Calculated properties

At the r2SCAN level, substitutional germanium on the zirconium site paired with a zirconium vacancy (Ge<sub>Zr</sub>–V<sub>Zr</sub>) in monoclinic ZrO<sub>2</sub> in P2<sub>1</sub>/c, no. 14 (remark: the host may rearrange around Ge_Zr–v_Zr(-2); Ge_Zr–v_Zr(-4) may not be converged) shows a transition level above valence band (-2/-4) of 1.41 eV.
At the HSE06 level, substitutional aluminum on the magnesium site (Al<sub>Mg</sub>) in Ga<sub>2</sub>MgSe<sub>2</sub>S<sub>2</sub> in R-3m, no. 166 shows a transition level above valence band (+1/0) of 2.35 eV and a transition level below conduction band (+1/0) of 0.03 eV.
According to HSE06, substitutional beryllium on the boron site paired with substitutional carbon on the nitrogen site (Be<sub>B</sub>–C<sub>N</sub>) in cubic BN has a transition level above valence band (0/-1) of 1.45 eV, a transition level below conduction band (0/-1) of 4.35 eV, a transition level above valence band (-1/-2) of 3.27 eV and a transition level below conduction band (-1/-2) of 2.53 eV.
According to HSE06, interstitial titanium (Ti<sub>i</sub>) in TiGeO<sub>4</sub> in P2<sub>1</sub>/c, no. 14 has a transition level above valence band (+4/+3) of 2.70 eV and a transition level below conduction band (+4/+3) of 0.52 eV.
According to r2SCAN with HSE06 band edges, an oxygen vacancy (V<sub>O</sub>) in TiSrO<sub>3</sub> in Imma, no. 74 (on the 8g position, fractional coordinates 0.25, 0.51, 0.25) (remark: further charges may be stable; By its imaginary polar vibration the perfect crystal would distort at 0 K, and these numbers are for the undistorted form) has a transition level above valence band (+2/+1) of 3.38 eV, a transition level below conduction band (+2/+1) of 0.00 eV, a transition level above valence band (+1/0) of 3.38 eV and a transition level below conduction band (+1/0) of 0.00 eV.
According to HSE06, Al on Zn's site in MgCd2ZnTe4 in I-4 has a transition level above valence band (+1/0) of 2.12 eV and a transition level below conduction band (+1/0) of 0.02 eV.
According to HSE06, substitutional gallium on the tin site paired with substitutional zinc on the tin site (Ga<sub>Sn</sub>–Zn<sub>Sn</sub>) in rutile SnO<sub>2</sub> in P4<sub>2</sub>/mnm, no. 136 (remark: the host may rearrange around Ga_Sn–Zn_Sn(-1)) has a transition level above valence band (-1/-2) of 1.66 eV and a transition level below conduction band (-1/-2) of 1.18 eV.
According to HSE06, substitutional arsenic on the nitrogen site paired with interstitial nitrogen (As<sub>N</sub>–N<sub>i</sub>) in wurtzite GaN in P6<sub>3</sub>mc, no. 186 has a transition level above valence band (+1/0) of 1.93 eV and a transition level below conduction band (+1/0) of 1.27 eV.